| crystal | symmetry | system | method | remark | result | experimental value |
|---|---|---|---|---|---|---|
| rhombohedral bismuth | R3̄m, No. 166 | (101̄1)-oriented surface, 7.6 Å slab | DFT (r2SCAN) | doubtful: it includes the strain energy of another functional's geometry | specific surface energy 0.29 J/m2 | Bi (phase not stated): mean surface energy = 0.5 J/m² (513 K) |
| Nb4CP3 | P3m1 | S substituting for P (site 3 of 6), 5.56% S | r2SCAN+D3(BJ)-ATM | - | electronic density of states near the Fermi level (within about 0.4 eV) 0.447 states/eV per atom | - |
| ordered W₀.₅Mo₀.₅S₀.₅Te₀.₅Se | Pm, No. 6 | - | PBE+D3(BJ) | - | density 8.079 g/cm^3; mean distance to the closest neighbouring atom 2.520 Å; cell parameter a 5.690 Å; b lattice parameter 3.300 Å; c-axis length 13.08 Å; angle β between the conventional lattice vectors a and c 90.68 ° | - |
| IrMoO5 | Amm2 | (110) surface, 6.8 Å film | DFT-PBEsol | - | mean distance to the closest neighbouring atom 1.793 Å; height difference between the highest and lowest nuclei in the film 7.982 Å; minimum atomic pair distance r_min 1.687 Å | - |
| CCrMoN | P3m1, No. 156 | substitutional bismuth on the molybdenum site, 1/9 substitution | DFT-PBE | - | cell parameter a 2.861 Å; c-axis length 5.487 Å; ⟨dNN⟩ (dopant site, 6-fold coordination) 2.425 Å | - |
| ordered Hf₀.₅Zr₀.₅TiMoN₃ | Pm, No. 6 | - | rSCAN | - | electronic density of states near the Fermi level (within about 0.4 eV) 0.305 states/eV per atom | - |
| cubic barium stannate | Pm3̄m, No. 221 | neutral barium vacancy defect, relative to the pure elements, supercell of 40 atoms | MACE-MPA-0 (machine-learned potential) | - | defect formation enthalpy ΔHf 7.84 eV | - |
| ordered AlP₀.₅As₀.₅ | R3m, No. 160 | - | revPBE | - | me* 0.33 m₀ | - |
| MoTi | Pm3̄m, No. 221 | substitutional hafnium on the titanium site, 1/16 substitution | optB88-vdW | doubtful: it includes the strain energy of another functional's geometry | substitution energy E_sub 0.28 eV | - |
| A15 Mo3Ga | Pm-3n | Ge substituting for Ga, 1 in 8 | DFT-PBEsol | - | electronic density of states near the Fermi level (within about 0.4 eV) 0.457 states/eV per atom | - |
| S₂Se₂TaW | P3m1, No. 156 | neutral tungsten vacancy defect, 24-atom supercell | r2SCAN+rVV10 | - | electronic density of states near the Fermi level (within about 0.4 eV) 0.607 states/eV per atom | - |
| Al₂N₃Sc | Cm, No. 8 | - | PET-OMAD-S+D3(BJ) (machine-learned potential) | - | volume 11.3 Å^3/atom | - |
| Co₇Ge₆Sc₄ | Im3̄m, No. 229 | neutral scandium vacancy defect, 34-atom supercell | DFT (LDA) | - | electronic density of states near the Fermi level (within about 0.4 eV) 0.711 states/eV per atom | - |
| AuCd-type IrMo | - | (100)-oriented surface, 11.1 Å slab | DFT-PBE | - | electronic density of states near the Fermi level (within about 0.2 eV) 0.865 states/eV per atom | - |
| c-boron phosphide | - | (110)-oriented surface, 16.0 Å slab | AM05 | - | electron affinity χ 5.07 eV | - |
| Mg2SnSiO6 | R3 | Al substituting for Mg (site 1 of 2), 1 in 8 | DFT-PBEsol | - | cell parameter a 5.062 Å; c-axis length 13.46 Å; ⟨dNN⟩ (dopant site, 6-fold coordination) 1.980 Å; ΔV/V (per-atom volumes) -0.423 % | - |
| CrO₃V | R3c, No. 161 | - | DFT (LDA) | not the ground state | electronic density of states near the Fermi level (within about 0.4 eV) 0.727 states/eV per atom; DOS spin polarization near EF 68.65 %; largest on-site spin moment 2.452 μB | - |
| nickel | - | (0001)-cut slab, around 8 Å in thickness | DFT (LDA) | - | cell parameter a 2.419 Å; mean distance to the closest neighbouring atom 2.408 Å; distance between the outermost atomic planes 5.909 Å | - |
| PdAuSn2 | P-3m1 | (10-10) surface, 7.3 Å film | DFT-PBE | doubtful: the k-mesh, or the interpolation on it, may be too coarse | electronic density of states near the Fermi level (within about 0.2 eV) 0.451 states/eV per atom | - |
| Fe₂NiRu | P4/mmm, No. 123 | (110)-oriented surface, 6.3 Å slab | SevenNet-0 (machine-learned potential) | - | specific surface energy 1.81 J/m2 | - |
| GaAl5N6 | Cm | neutral Al vacancy (site 5 of 5), 36-atom cell | DFT (LDA) | - | largest on-site spin moment 0.407 μB | - |
| GeMnSn | P4/nmm, No. 129 | (100)-oriented surface, 8.6 Å slab | WC | not the ground state | electron work function 4.36 eV | - |
| lead(II) bromide | Pnma, No. 62 | - | rev-vdW-DF2 | - | volume 36.2 Å^3/atom | - |
| 4H-cadmium iodide | - | 2D form, 2L | MACE-MPA-0+D3(BJ) (machine-learned potential) | - | cleaving energy 0.23 J/m2 | - |